Computed values

Compound	Space group	Case	Functional	Density of states at the Fermi level [states/(eV atom)]
W	Im-3m	Mg randomly substituted for W, 6.0 for every 100 atomic sites of the perfect crystal	r2SCAN on PBEsol geometries	0.42